Calculated properties

crystal; system; functional; remark; thermodynamic transition level ε(+1/0) relative to the valence band maximum of amorphous In₂O₃ [eV]; Ec − E(+1/0), amorphous In₂O₃ [eV]; thermodynamic transition level ε(+1/0) relative to the valence band maximum of amorphous HfO₂ [eV]; Ec − E(+1/0), amorphous HfO₂ [eV]
V_O near the a-HfO₂/a-In₂O₃ interface; 0.6 Å deep in the a-In₂O₃ layer measured from interface 1, bonded to 1 Hf and 2 In; HSE06 hybrid DFT; "one site in one model; a metastable level; the glass itself may hold the carrier; this method missed its lab check"; 1.89; 0.14; 2.18; 3.37